Relaxed structures from a DFT study of these cases:
- a Si dangling bond (backed by three Si) with added NH2 near the interface of SiO2 on Si0.75Ge0.25(001) strained to Si
- a Si dangling bond (backed by three Si) near the interface of SiO2 on Si0.75Ge0.25(001) strained to Si

They can include metastable forms and reference structures, such as a clean host or a free molecule. Learned potentials proposed many of the starting structures, and made any amorphous part.

A periodic cell (Ge20H7NO69Si113), relaxed in r2SCAN:
210
Lattice="10.8886 0 0 0 10.8886 0 0.5327 0.1803 30.2467" pbc="T T T"
O 2.829 8.191 0.141
O 8.344 2.699 0.23
Si 4.423 4.115 0.638
Si 1.67 7.09 0.579
Si 3.942 9.318 0.63
Si 1.292 1.29 0.718
Si 7.261 1.563 0.747
Si 9.456 3.769 0.827
Si 7.455 7.444 0.758
Si 9.189 9.126 0.802
Si 2.826 5.415 1.841
Si 8.319 5.531 1.917
Si 2.84 0.046 1.967
Si 5.703 2.77 2.05
Si 0.134 8.2 1.974
Si 5.583 8.214 1.97
Si 8.302 10.87 2.108
Si 0.048 2.605 2.186
Si 4.231 1.408 3.321
Si 1.508 4.074 3.312
Si 4.208 6.774 3.266
Si 1.497 9.555 3.348
Si 7.023 4.157 3.382
Si 9.698 6.806 3.35
Si 6.862 9.568 3.417
Si 9.618 1.289 3.536
Si 2.885 2.764 4.704
Ge 0.138 5.415 4.747
Ge 5.55 5.443 4.735
Si 2.885 8.173 4.664
Si 8.307 8.19 4.702
Ge 5.516 0.032 4.797
Si 8.318 2.769 4.787
Ge 0.136 10.819 4.838
Ge 1.53 1.397 6.145
Ge 1.536 6.835 6.123
Ge 6.955 6.841 6.138
Si 4.167 9.503 6.145
Ge 6.938 1.419 6.18
Si 4.202 4.079 6.151
Si 9.673 4.066 6.182
Si 9.62 9.476 6.187
Si 2.875 5.447 7.532
Si 8.311 5.435 7.521
Si 5.556 8.194 7.526
Si 11.011 8.153 7.531
Si 2.852 10.875 7.531
Si 8.302 10.888 7.541
Si 0.137 2.726 7.554
Si 5.554 2.761 7.552
Si 4.192 1.382 8.872
Si 9.647 1.371 8.913
Si 1.524 4.069 8.89
Si 6.957 4.087 8.9
Si 4.211 6.83 8.905
Si 9.659 6.793 8.882
Si 1.484 9.515 8.886
Si 6.926 9.536 8.892
Si 8.303 8.163 10.22
Si 2.889 2.739 10.27
Si 8.307 2.746 10.29
Ge 5.578 5.44 10.29
Ge 11.011 5.402 10.269
Si 2.857 8.2 10.272
Ge 5.532 10.909 10.268
Ge 11.001 10.86 10.295
Si 9.602 9.473 11.646
Ge 1.539 1.371 11.679
Ge 6.897 1.415 11.7
Si 4.225 4.067 11.694
Si 9.663 4.062 11.703
Ge 1.52 6.791 11.671
Ge 6.983 6.832 11.696
Si 4.172 9.566 11.681
Si 11.044 2.716 13.049
Si 10.942 8.101 13.006
Si 5.562 8.235 12.998
Si 8.227 10.822 12.986
Si 2.917 5.431 13.068
Si 8.34 5.43 13.095
Si 2.864 10.902 13.133
Si 5.542 2.78 13.161
Si 9.61 1.285 14.249
Si 1.424 9.428 14.312
Si 1.561 4.055 14.408
Si 4.274 6.884 14.372
Si 6.884 9.526 14.431
Si 6.983 4.132 14.503
Si 9.652 6.798 14.499
Si 4.19 1.417 14.561
Si 10.902 10.749 15.583
Si 8.379 2.648 15.701
Si 2.809 8.156 15.698
Ge 11.094 5.408 15.817
Ge 5.776 5.737 15.843
Si 8.277 8.218 15.806
Si 3.032 2.971 15.945
Ge 5.582 10.914 15.908
O 1.08 0.893 16.283
Si 10.08 3.614 16.983
Si 4.214 4.6 17.084
Si 1.819 6.572 17.12
Si 3.958 9.607 17.095
Si 9.425 9.756 17.098
Si 7.303 1.16 17.153
Si 0.816 2.002 17.436
O 2.323 2.62 17.445
Ge 6.943 7.178 17.502
O 3.033 5.604 17.65
O 8.374 10.903 17.653
H 3.027 10.531 17.801
H 9.65 3.98 18.345
O 5.022 3.98 18.355
O 1.11 7.215 18.436
O 9.998 8.968 18.421
O 6.809 2.011 18.456
Si 5.338 8.558 18.612
O 11.208 1.19 18.747
Si 6.323 3.408 19.114
O 7.55 4.477 19.16
O 9.597 6.417 19.19
Si 10.638 7.673 19.169
Si 8.015 6.031 19.384
O 5.931 9.853 19.456
O 4.759 7.526 19.761
Si 10.926 1.233 20.334
O 5.847 3.112 20.614
O 9.335 1.172 20.695
O 11.05 8.137 20.662
O 0.672 2.608 20.862
O 4.652 0.789 21.026
O 7.755 6.341 20.973
Si 5.641 10.406 20.956
O 0.711 10.781 20.964
O 3.259 2.97 21.24
Si 4.566 7.663 21.37
Si 4.717 2.346 21.471
O 1.584 4.97 21.607
Si 10.946 9.443 21.61
O 7.046 10.886 21.567
O 3.041 7.265 21.726
Si 8.601 0.256 21.826
Si 1.776 3.35 21.772
O 4.939 9.191 21.781
O 9.366 9.719 21.867
O 5.52 6.659 22.195
Si 7.022 6.111 22.407
Si 2.323 6.066 22.541
O 7.011 4.549 22.859
O 5.215 2.535 23.003
O 0.807 9.167 23.006
O 8.743 0.99 23.251
O 1.493 2.826 23.272
O 3.457 5.221 23.331
O 1.325 6.682 23.647
O 7.695 6.969 23.608
Si 6.22 3.507 23.829
H 1.967 3.206 24.019
Si 0.665 8.06 24.171
O 10.009 7.775 24.465
Si 8.096 1.205 24.707
O 7.217 2.565 24.682
O 5.36 4.387 24.883
Si 3.92 5.107 24.867
Si 8.587 7.225 24.933
O 7.188 10.791 25.1
O 2.778 4.166 25.537
O 4.008 6.58 25.514
O 1.358 8.595 25.51
O 9.327 1.399 25.736
O 8.765 5.824 25.739
O 7.955 8.365 25.916
O 5.434 8.82 25.902
Si 6.87 9.56 26.113
H 2.795 10.603 26.074
O 0.791 2.627 26.341
Si 4.531 7.654 26.607
Si 2.135 9.43 26.655
Si 10.188 2.197 26.839
Si 2.026 3.55 26.827
O 9.432 3.594 27.169
Si 8.97 5.147 27.198
O 3.257 8.409 27.268
O 3.076 2.621 27.625
O 6.895 10.206 27.61
O 5.202 4.19 27.665
O 1.559 4.793 27.74
O 5.388 6.822 27.704
O 1.083 9.925 27.783
O 5.349 1.468 27.974
O 7.562 5.184 27.96
O 10.117 6.025 27.98
O 10.362 1.169 28.086
Si 4.54 2.84 28.27
Si 6.023 5.457 28.321
Si 6.147 0.256 28.704
H 8.346 7.773 28.686
Si 0.563 5.526 28.777
Si 11.038 10.762 28.804
H 6.819 8.219 29.069
N 7.577 7.602 29.322
O 1.385 6.725 29.492
O 9.936 9.754 29.451
O 5.13 10.181 29.528
O 7.229 0.943 29.681
O 4.43 3.107 29.865
O 10.955 4.434 29.85
O 5.766 5.371 29.929
H 2.346 2.45 30.011
O 1.003 0.36 30.081

A periodic cell (Ge20H7NO69Si113), relaxed in HSE06:
210
Lattice="10.8886 0 0 0 10.8886 0 0.5327 0.1803 30.2467" pbc="T T T"
O 2.829 8.19 0.171
O 8.333 2.707 0.264
Si 1.672 7.089 0.601
Si 1.291 1.285 0.731
Si 4.425 4.124 0.653
Si 3.939 9.319 0.653
Si 7.255 1.566 0.77
Si 7.459 7.444 0.789
Si 9.193 9.132 0.823
Si 9.447 3.773 0.853
Si 2.833 5.422 1.862
Si 8.315 5.534 1.947
Si 2.829 0.04 1.987
Si 0.133 8.199 1.993
Si 5.583 8.218 1.99
Si 5.694 2.77 2.065
Si 8.3 10.874 2.126
Si 0.048 2.604 2.197
Si 4.22 1.41 3.333
Si 1.509 4.075 3.321
Si 4.207 6.781 3.283
Si 7.014 4.157 3.397
Si 9.695 6.81 3.368
Si 1.492 9.551 3.366
Si 6.861 9.571 3.431
Si 9.615 1.294 3.549
Si 2.881 2.767 4.714
Ge 5.544 5.445 4.748
Si 2.883 8.175 4.677
Si 8.304 8.194 4.712
Ge 5.509 0.036 4.806
Si 8.314 2.773 4.796
Ge 0.137 5.415 4.755
Ge 0.13 10.82 4.849
Ge 1.533 6.836 6.133
Ge 6.951 6.845 6.147
Ge 1.526 1.4 6.154
Ge 6.933 1.422 6.187
Si 4.195 4.082 6.16
Si 9.668 4.069 6.188
Si 4.162 9.506 6.155
Si 9.613 9.479 6.197
Si 2.871 5.449 7.54
Si 8.309 5.436 7.525
Si 5.55 8.198 7.532
Si 11.005 8.156 7.534
Si 2.848 10.877 7.537
Si 8.296 10.89 7.547
Si 11.019 2.73 7.559
Si 5.548 2.765 7.557
Si 4.186 1.386 8.872
Si 9.639 1.375 8.914
Si 1.518 4.072 8.892
Si 6.952 4.09 8.899
Si 4.204 6.835 8.906
Si 9.653 6.797 8.883
Si 1.479 9.517 8.885
Si 6.921 9.539 8.894
Si 8.297 8.167 10.216
Si 2.884 2.742 10.267
Si 8.3 2.749 10.288
Ge 5.572 5.443 10.286
Ge 11.006 5.407 10.267
Si 2.849 8.204 10.27
Ge 5.527 10.914 10.267
Ge 10.995 10.862 10.29
Si 9.595 9.475 11.64
Ge 1.534 1.373 11.673
Ge 6.891 1.42 11.702
Si 4.218 4.07 11.687
Si 9.654 4.066 11.696
Ge 1.514 6.796 11.672
Ge 6.975 6.837 11.691
Si 4.162 9.571 11.676
Si 11.036 2.72 13.035
Si 10.933 8.11 13.002
Si 5.55 8.239 12.987
Si 8.223 10.821 12.98
Si 2.913 5.432 13.06
Si 8.332 5.433 13.085
Si 2.857 10.905 13.127
Si 5.531 2.785 13.156
Si 9.608 1.29 14.235
Si 1.418 9.435 14.309
Si 1.552 4.056 14.39
Si 4.266 6.888 14.361
Si 6.872 9.527 14.417
Si 6.973 4.138 14.489
Si 9.638 6.805 14.485
Si 4.178 1.42 14.552
Si 10.89 10.754 15.574
Si 8.37 2.65 15.675
Si 2.804 8.158 15.688
Ge 11.087 5.413 15.788
Ge 5.768 5.745 15.831
Si 8.254 8.214 15.792
Si 3.013 2.973 15.93
Ge 5.573 10.915 15.894
O 1.057 0.881 16.305
Si 10.067 3.622 16.95
Si 7.296 1.166 17.13
Si 4.2 4.601 17.063
Si 1.809 6.571 17.1
Si 3.954 9.607 17.086
Si 9.404 9.754 17.069
Si 0.798 2.015 17.431
O 2.304 2.629 17.424
Ge 6.93 7.178 17.5
O 3.021 5.605 17.626
O 8.363 10.908 17.623
H 3.022 10.532 17.785
O 5.018 3.983 18.326
H 9.624 4.004 18.302
O 6.804 2.026 18.425
O 1.09 7.211 18.409
O 9.984 8.96 18.381
Si 5.327 8.564 18.614
O 11.189 1.247 18.762
Si 6.312 3.413 19.094
Si 10.626 7.678 19.144
O 7.538 4.481 19.152
O 9.584 6.426 19.189
Si 8.008 6.029 19.384
O 5.914 9.86 19.453
O 4.755 7.538 19.769
Si 10.914 1.263 20.348
O 5.825 3.112 20.587
O 11.048 8.164 20.625
O 9.327 1.199 20.716
O 0.661 2.627 20.895
O 4.641 0.795 21.02
O 7.753 6.328 20.973
Si 5.632 10.415 20.951
O 0.698 10.801 20.953
O 3.248 2.974 21.25
Si 4.571 7.676 21.376
Si 4.707 2.351 21.46
O 1.587 4.979 21.639
Si 10.934 9.458 21.583
O 7.038 10.897 21.553
O 3.051 7.267 21.735
Si 8.591 0.26 21.823
Si 1.773 3.36 21.796
O 4.933 9.206 21.781
O 9.354 9.724 21.832
O 5.538 6.691 22.203
Si 7.031 6.12 22.412
Si 2.327 6.082 22.56
O 6.992 4.563 22.87
O 5.219 2.537 22.985
O 0.784 9.178 22.981
O 8.731 0.956 23.264
O 1.502 2.831 23.293
O 3.457 5.244 23.357
O 7.729 6.965 23.606
O 1.328 6.715 23.652
Si 6.209 3.504 23.825
H 1.959 3.223 24.041
Si 0.666 8.093 24.165
O 10.021 7.802 24.494
Si 8.091 1.205 24.713
O 7.214 2.562 24.664
O 5.34 4.356 24.89
Si 3.918 5.106 24.887
Si 8.599 7.239 24.941
O 7.18 10.805 25.136
O 4.034 6.569 25.542
O 1.378 8.659 25.479
O 2.76 4.185 25.554
O 9.326 1.419 25.73
O 8.782 5.844 25.753
O 7.946 8.376 25.911
O 5.43 8.823 25.934
Si 6.863 9.567 26.136
H 2.821 10.631 26.129
O 0.795 2.627 26.366
Si 4.531 7.653 26.632
Si 2.14 9.446 26.663
Si 10.186 2.201 26.843
Si 2.026 3.555 26.846
O 9.435 3.6 27.17
Si 8.979 5.153 27.204
O 3.242 8.4 27.267
O 3.092 2.637 27.63
O 6.883 10.207 27.635
O 5.224 4.198 27.689
O 5.383 6.829 27.737
O 1.556 4.783 27.774
O 1.071 9.92 27.784
O 5.35 1.478 28.008
O 7.57 5.198 27.959
O 10.126 6.022 27.993
O 10.348 1.158 28.078
Si 4.548 2.856 28.287
Si 6.037 5.47 28.345
Si 6.143 0.262 28.731
H 8.363 7.715 28.726
Si 0.562 5.523 28.801
Si 11.034 10.763 28.807
H 6.86 8.234 29.098
N 7.582 7.579 29.355
O 1.389 6.714 29.521
O 9.943 9.758 29.475
O 5.129 10.192 29.561
O 7.225 0.944 29.708
O 4.417 3.131 29.878
O 10.939 4.445 29.878
H 2.376 2.443 30.043
O 5.783 5.368 29.95
O 1.004 0.377 30.07
